Simulation summary

Formula; Symmetry; Functional; Enthalpy of formation [eV atom⁻¹]
C11H10N4; P-1, triclinic; r2SCAN+rVV10; 0.02
BaCa2CdBr8 (barium calcium cadmium bromide); P2/m, monoclinic; r2SCAN+rVV10; -1.98
RbGdFeO3 (rubidium gadolinium iron oxide); P2_1/m, monoclinic; r2SCAN+U; -2.32
La2Ge2Si; C2/m; DFT-r2SCAN; -0.81
intermetallic Y3Sn2; P4/mbm, tetragonal; DFT-r2SCAN; -0.80
GeLa2Ni4Sb3; P-4m2, tetragonal; DFT-r2SCAN; -0.75
Na2MnFeO4; P2/m; r2SCAN+U; -1.90
CaAl2S4 (calcium thioaluminate); Cccm, orthorhombic; DFT-r2SCAN; -1.62
Cs2MgH4; Pnma; DFT-r2SCAN; -0.33
Na4CeNp3Te8; R-3m; r2SCAN+rVV10; -1.39
C21H15ClO2S; P-1, triclinic; r2SCAN+rVV10; -0.06
NiO8S2; R3, rhombohedral; r2SCAN+U; -1.15
intermetallic Y2MgAl; P4/mmm, tetragonal; DFT-r2SCAN; -0.30
Li3Mg2MoO6; C2/m; r2SCAN+U; -2.47
intermetallic SrMg2PtZn; I4mm, tetragonal; DFT-r2SCAN; -0.53
GaI2; C2/m; r2SCAN+rVV10; -0.50